Calculated properties

tetragonal USbSe (P4/nmm, no. 129) was studied in DFT (r2SCAN), where its electronic DOS in a window of about ±0.2 eV centered on the Fermi energy equals 0.635 states/eV per atom, its degree of spin polarisation around EF equals 73.21 % and its max. atomic spin moment ms equals 2.596 μB. In the lab, it shows an ordered moment of 1.5 μB (ZrSiS type, for U). The (11-20) face of trigonal Ir2CoAl (P3m1, no. 156) (thickness t = 6.8 Å) was studied in DFT (LDA), where its electronic DOS in a window of about ±0.2 eV centered on the Fermi energy equals 1.206 states/eV per atom, its degree of spin polarisation around EF equals -23.58 % and its max. atomic spin moment ms equals 1.293 μB. The (111) face of L12 MnPd3 (Pm-3m, no. 221) (thickness t = 8.9 Å) was studied in DFT (r2SCAN) (remark: doubtful), where its electronic DOS in a window of about ±0.2 eV centered on the Fermi energy equals 0.775 states/eV per atom and its degree of spin polarisation around EF equals -31.86 %. The (001) face of tetragonal BaPt4In6 (I-42m, no. 121) (thickness t = 10.0 Å) was studied in DFT (r2SCAN) (remark: doubtful), where its electronic DOS in a window of about ±0.2 eV centered on the Fermi energy equals 0.639 states/eV per atom.